Simulation summary

crystal; space group; case; method; result; measured
Bi₁₂PbO₂₀; I23; -; DD-RSH-CAM with spin-orbit coupling; calculated excess of the least direct gap over the band gap by DD-RSH-CAM 0.09 eV; -
AlCdSiAs₃; P2₁; -; DFT-r2SCAN; volume 23.6 Å³ per atom; -
Al₄AuPt; P4/mmm; -; DFT-r2SCAN; "width of the clear window above the lowest plasmon 0.00 eV; width of the hyperbolic range of photon energy 0.00 eV; chroma C* 50; lightness L* 92; redness a* -12; yellowness b* 49"; -
B₅C₂; C2/c; -; r2SCAN+rVV10 with the gap of HSE06, with independent particles; "highest principal long-wave refractive index 2.61; energy of the single oscillator that stands for its dispersion 8.0 eV"; -
Al₂Be₄O₇; R3m; -; DFT-r2SCAN; net magnetic moment 0.00 μB per atom; -
MoNb₆Ti₂Hf(0001) surface; R3̄m; -; DFT-r2SCAN; work function 3.42 eV; -
BiSr₈Sb₃Se₂(100) surface; C2; -; r2SCAN+rVV10; surface energy 0.62 J/m²; -
VTa₃Sr₄O₁₂; I4₁/a; -; DFT-r2SCAN; volume 12.8 Å³ per atom; -
AlBeSiO₃N; P2₁/m; temperature: 300, grain: 20; DFT-r2SCAN; "lattice thermal conductivity in its best direction at 300 K by the Boltzmann equation in r2SCAN 126.52 W/(m K); mean lattice thermal conductivity with one isotope of each element at 300 K by the Boltzmann equation in r2SCAN 79.34 W/(m K); share of the heat-carrying phonons' scattering that is by four-phonon collisions at 300 K by the Boltzmann equation in r2SCAN 3.0 %; free path beyond which half of the heat is carried at 300 K by the Boltzmann equation in r2SCAN 105.7 nm; lattice thermal conductivity along a at 300 K by the Boltzmann equation in r2SCAN 52.57 W/(m K); lattice thermal conductivity along b at 300 K by the Boltzmann equation in r2SCAN 126.52 W/(m K)"; -
ordered Mg₃As₀.₅P₁.₅; Ia3̄; -; DFT-r2SCAN; calculated least direct gap 2.01 eV; -
CuI; P-3m1; -; HSE06+D3; formation energy -0.26 eV per atom; CuI (F-43m): formation enthalpy = -67.8 kJ/mol (298.15 K)
lead metaniobate (PbNb₂O₆); Amm2; (100) face; r2SCAN+rVV10; ionization potential 6.00 eV; -
Ba4GaAl5WO16; I-4m2; -; DFT-HSE06; "calculated least direct gap 5.54 eV; calculated band gap with spin-orbit coupling 5.55 eV"; -
Nb₂TiInO₆; P6₃/mcm; -; DFT-r2SCAN; "density 6.08 g/cm³; energy above competing phases 226 meV/atom; cohesive energy 6.15 eV/atom; states at Fermi level 0.30 per eV per atom"; -
tungsten aluminum boride (WAlB); Cmcm; -; r2SCAN+rVV10; formation energy -0.33 eV per atom; -
AlBO3; P-62c; -; DFT-r2SCAN; "electronic permittivity 2.92; lowest optical vibration at Γ 151 cm⁻¹; highest vibration at Γ, with the longitudinal shift 1460 cm⁻¹"; -
ReTi₄Zr₄; R3; spin-orbit: if heavy; Eliashberg theory (on r2SCAN's linear response, with PBEsol's spin-orbit correction); "coherence length without defects 21 nm; spread of the superconducting gap over the Fermi surface in r2SCAN, with any correction for spin-orbit coupling 19 %; product of λ and the phonons' mean square energy in r2SCAN, with any correction for spin-orbit coupling 241 meV²"; -
HoHCl₂; P6₃/mmc; -; a photodiode's simulation (drift-diffusion, with HSE06's gap and AMSET on r2SCAN's bands); "photodiode bandwidth 0.76 GHz; bandwidth-efficiency product 0.76 GHz; saturation current density 47.2 A/cm²; quantum efficiency at 193 nm 100 %"; -
PbBaSe₂; I4₁/amd; carriers: both; DFT-HSE06; "complexity factor of the holes in HSE06 5.8; assured complexity factor of the holes in HSE06 5.7; least vertical distance from the holes' band to the next, near its edge, in HSE06 0.01 eV; mean mass of the heavier carrier in HSE06 0.45 mₑ"; -
MAX-phase niobium gallium carbide; -; -; DFT-PBEsol; net magnetic moment 0.00 μB per atom; -
ordered Ga₀.₅Al₀.₅N; P3m1; -; B3LYP, of the electrons alone, at long wavelengths; "birefringence 0.028; refractive index 2.140"; -
ordered LaTa₀.₅Nb₀.₅ON₂; Pmn2₁; -; r2SCAN with the gap of HSE06, with independent particles; highest principal refractive index at 633 nm 3.34; -
AlY₃Si₅; P6̄2m; -; DFT-PBEsol; "density 4.24 g/cm³; energy above competing phases 70 meV/atom; states at Fermi level 0.48 per eV per atom"; -
AuTlS(100) surface; Cmce; -; DFT-r2SCAN; surface energy 0.18 J/m²; -